DFT results

When YInS$_{2}$ (space group R$\bar{3}$m) is calculated with WC, the θ$_{D}$^el is 290.1 K.
When Ta$_{4}$Ge$_{3}$Sn (space group R3m) is calculated with DFT (r2SCAN), the volume per atom is 19.4 Å3/atom.
We ran DFT-PBEsol on BaAu$_{2}$InSn (space group I$\bar{4}$m2) and found that its intrinsic resistivity at 300 K is 22.4 μΩ-cm.
We ran r²SCANh+SOC on SrPtTeO$_{6}$ (space group P312) ((0001) plane strained biaxially by -3%) and found that its computed electronic band gap is 3.92 eV.